Simulation summary

diamond (space group Fd-3m) doped with 1.56 at.% substitutional indium on carbon sites (2.8×10²¹ atoms/cm³), neutral dopants arranged periodically, fixed undoped r2SCAN cell, without spin-orbit interaction | r²SCAN (remark: not checked against measurements; one dopant per cell can't show mixed charge states) | number of free charge carriers in the host bands per impurity atom 0.00